formula & space group & expt. & functional & remark & result \\
\hline
hexagonal V$_4$GaSnC$_2$ & P-6m2 & - & r²SCAN & - & avg. Bader vol. (V) 9.5 Å³; avg. Bader vol. (Ga) 18.5 Å³; avg. Bader vol. (Sn) 21.7 Å³; avg. Bader vol. (C) 11.0 Å³ \\
monoclinic TlIn$_2$PuCl$_6$ & P2$_1$/c & - & r2SCAN+U & - & Pu spin moment magnitude (with SOC) 4.55 μ_B; total spin mag. moment incl. SO coupling 4.85 μB per formula unit \\
tetragonal PbZrO$_4$ & I4$_1$/a & - & r²SCAN & - & bandgap pressure coefficient α$_P$ 32.8 meV/GPa; calculated slope of E$_g$ versus the natural logarithm of volume -5.56 eV; calculated V(∂E$_g$^dir/∂V) -5.56 eV; bulk modulus 169 GPa \\
cubic NdOs$_4$As$_{12}$ & Im-3 & - & r²SCAN & - & formation energy per atom -0.41 eV per atom \\
Zr3Zn3Ga2 & Cmcm & - & r²SCAN & - & ρλ along the worst axis 22.6 ×10⁻¹⁶ Ω m²; degree of transport spin polarisation 16 % \\
monoclinic cadmium formate dihydrate (C$_2$H$_6$CdO$_6$) & P2$_1$/c & - & r2SCAN+rVV10 & - & formation energy per atom -1.06 eV per atom \\
monoclinic Cs$_3$AsO$_3$S & P2$_1$/m & - & r2SCAN+rVV10 & - & E_above_hull 0.0 meV atom⁻¹; cohesive energy per atom 3.87 eV per atom; ρ 4.55 g/cm³ \\
SrVP & P4/nmm & - & r2SCAN+rVV10 & - & number of electrons in occupied 3d states per V atom 4.0; occupied V 3d band center relative to the Fermi level -1.84 eV; number of electrons in occupied 3p states per P atom 4.3; occupied P 3p band center relative to the Fermi level -3.63 eV \\
orthorhombic Pt$_2$CuGe & Fmmm & - & r²SCAN & - & Ge NQCC (absolute value) 3.57 MHz; highest ν$_{NQR}$(Ge) 0.561 MHz \\
tetragonal Sc$_4$RuAl$_3$ & P4/mmm & - & r²SCAN & - & mean Bader charge on scandium atoms 1.37 e; mean Bader charge on ruthenium atoms -1.88 e; mean Bader charge on aluminum atoms -1.20 e \\
tetragonal V$_4$Ga$_3$ & I4/mmm & - & r²SCAN & - & plasma frequency 1.92 eV; Fermi velocity v$_F$ (rms) 1.55 ×10⁵ m/s; figure of merit ρ$_{0λ}$ 24.7 ×10⁻¹⁶ Ω m²; ω$_p$,min 0.50 eV; ħω_p (max) 2.33 eV; resistivity–mean free path product along the best axis 16.9 ×10⁻¹⁶ Ω m² \\
rhombohedral Ba$_3$Mo$_2$O$_6$N$_2$ & R-3m & - & r2SCAN shifted to the HSE06 gap & - & index of refraction at 589 nm for light polarized perpendicular to the c-axis 2.03; refractive index along the c axis at 589 nm 2.30 \\
trigonal Sr$_3$CoRu$_2$O$_9$ & P-3m1 & - & r2SCAN+U & - & number of electrons in occupied 3d states per Co atom 7.1; occupied Co 3d band centre relative to the VBM -3.16 eV; number of electrons in occupied 4d states per Ru atom 5.6; occupied Ru 4d band centre relative to the VBM -4.53 eV; number of electrons in occupied 2p states per O atom 5.1; occupied O 2p band centre relative to the VBM -3.20 eV \\
Hg3(SeO4)(TeO3)2 & P21 & - & r2SCAN+rVV10 & - & number of electrons in occupied 5d states per Hg atom 9.9; occupied Hg 5d band centre relative to the VBM -4.73 eV; number of electrons in occupied 5s states per Te atom 1.4; occupied Te 5s band centre relative to the VBM -7.85 eV; number of electrons in occupied 5p states per Te atom 1.9; occupied Te 5p band centre relative to the VBM -4.09 eV \\
tetragonal ordered Mg$_{1.5}$Hg$_{0.5}$Pt & P4/mmm & - & r²SCAN & - & free-carrier plasma energy without interband screening 7.20 eV; lowest of the three principal unscreened plasma energies 6.77 eV; plasmonic quality factor −ε$_1$/ε$_2$ at 633 nm 1.2; solar absorptance of an opaque sample 22 %; visible transmittance T$_{vis}$ at a film thickness of 10 nm 29 %; width of the hyperbolic frequency range 0.00 eV \\
monoclinic Cs$_2$HgGeS$_4$ & C2 & - & HSE06 & - & calculated minimum direct energy gap 3.23 eV; calculated fundamental gap including spin–orbit effects 3.14 eV; calculated lowest direct bandgap including spin-orbit interaction 3.21 eV \\
monoclinic Zr$_2$Ni$_2$Si & C2/c & - & r²SCAN & - & real part of the relative permittivity at 633 nm -3.2; ε$_2$ at 633 nm 17 \\
monoclinic Cs$_2$PaI$_4$Br$_2$ & C2/m & - & r2SCAN+rVV10 & - & Pa spin moment magnitude (with SOC) 0.90 μ_B \\
C10H10Br2CdN2 & Pnnm & - & r2SCAN+rVV10 & - & E_above_hull 186 meV atom⁻¹; cohesive energy per atom 4.72 eV per atom; ρ 2.37 g/cm³ \\
rhombohedral MnTiS$_3$ & R-3 & - & r²SCAN & - & bulk-to-shear modulus ratio 1.95; longitudinal acoustic velocity 6.08 km/s; v$_t$ 3.36 km/s; v$_m$ 3.74 km/s; θ$_{Debye}$ 421 K; minimum phonon thermal conductivity 1.0 W/(m·K) \\
orthorhombic La$_2$CoN & Immm & - & r2SCAN+rVV10 & metallic, and in good metals electrons carry most of the heat & bulk-to-shear modulus ratio 2.46; longitudinal acoustic velocity 3.72 km/s; v$_t$ 1.91 km/s; v$_m$ 2.14 km/s; θ$_{Debye}$ 221 K; minimum phonon thermal conductivity 0.51 W/(m·K) \\
cubic Au1 N1 Ti3 & Pm$\bar{3}$m & - & r²SCAN & - & Ti spin moment magnitude (with SOC) 0.28 μ_B; total spin mag. moment incl. SO coupling 1.28 μB per formula unit \\
monoclinic CsBiFeCl$_6$ & C2 & - & r2SCAN+U+rVV10 & - & Fe spin moment magnitude (with SOC) 3.63 μ_B; total spin mag. moment incl. SO coupling 4.00 μB per formula unit \\
monoclinic Sr$_2$P$_6$O$_{17}$ & P2$_1$ & - & r²SCAN & - & number of electrons in occupied 3p states per P atom 1.2; occupied P 3p band centre relative to the VBM -5.77 eV; number of electrons in occupied 2p states per O atom 5.0; occupied O 2p band centre relative to the VBM -2.79 eV \\
Li3Fe2O6 & C2/m & - & r2SCAN+U & - & total magnetic moment per atom 0.00 Bohr magnetons per atom \\
Ag15ZnIn4 & P4/mmm & - & r²SCAN & - & minimum Ag–Ag interatomic distance 2.83 Å; closest Ag–Zn contact distance 2.83 Å; closest Ag–In contact distance 2.95 Å \\
BaO & Pm-3n & BaO (Fm-3m): band gap 3.9 eV & r2SCAN with spin–orbit coupling & - & r2SCAN band gap with spin-orbit coupling 1.14 eV \\
ZrTiTe4 & C2/m & - & r2SCAN+rVV10 & - & N(E$_F$) 0.32 per eV per atom \\
rhombohedral Fe$_3$Ga$_2$ & R-3m & - & r²SCAN & - & ρλ along the worst axis 18.0 ×10⁻¹⁶ Ω m²; degree of transport spin polarisation 54 % \\
tetragonal PdPtSb & P4/nmm & - & r²SCAN & - & imaginary part of the dielectric constant due to interband transitions at 3 eV 11; imaginary part of the dielectric constant due to interband transitions at 5 eV 7.7 \\
tetragonal Cs$_2$OsO$_2$Br$_4$ & I4/mmm & - & r2SCAN with spin–orbit coupling & - & spin-orbit-induced spin splitting in the valence band 0.00 meV; valence-band spin-splitting coefficient α 0.00 eV Å; spin-splitting energy ΔE (CB) 0.00 meV; CB spin-splitting coefficient α 0.00 eV Å \\
orthorhombic La$_2$Pd$_4$Ga$_5$ & Fmmm & - & r²SCAN & - & number of electrons in occupied 4s states per Ga atom 1.1; occupied Ga 4s band center relative to the Fermi level -6.75 eV; number of electrons in occupied 4p states per Ga atom 2.1; occupied Ga 4p band center relative to the Fermi level -3.11 eV \\